formula	symmetry	case	theory	calculated band gap [eV]
ZnO	-	(10-10) film, about 11 Å thick	PBE0@PBE	3.21
CoAg	P-6m2	-	PBEsol	0.00